Formula, Symmetry, Functional, Remark, E_f [eV atom⁻¹], experiment
RbK₂Cu₃AsP, "R3m, rhombohedral", r²SCAN+D4, -, -0.37, -
intermetallic Au₃Cu, "P4/mmm, tetragonal", SevenNet-l3i5 (machine-learned potential), -, -0.03, Au3Cu (phase not stated): formation enthalpy -16.1 kJ/mol (298 K)
intermetallic HfZr₂Pt₃Ga₃, "Amm2, orthorhombic", r²SCAN+rVV10, doubtful: it includes the strain energy of another functional's geometry, -1.07, -
intermetallic MnCo₄InGa₂, "Pmmm, orthorhombic", SevenNet-l3i5 (machine-learned potential), doubtful: it relaxed to a cell whose proportions differ from the given one's by over 8%, -0.10, -
HfRuN, P4/nmm, GGA-PBEsol, -, -1.09, -
intermetallic Sc₂HfIr₂, "P3̄m1, trigonal", rev-vdW-DF2, doubtful: it includes the strain energy of another functional's geometry, -0.88, -
NaScSe₂ (sodium scandium selenide), "P3̄m1, trigonal", PET-OMat-S (machine-learned potential), -, -1.57, -
Ba2CdB2O6, C2/m, LDA, -, -2.81, -
KLiTlSb (potassium lithium thallium antimonide), "R3m, rhombohedral", GGA-PBEsol, -, -0.37, -
AuBGeO₄, "I4̄, tetragonal", GGA-PBEsol, -, -1.37, -
intermetallic Cd₄Bi, "P3̄m1, trigonal", HSE, -, 0.06, -
Sr3CaS3O, P4/mmm, MACE-MPA-0 (machine-learned potential), -, -2.17, -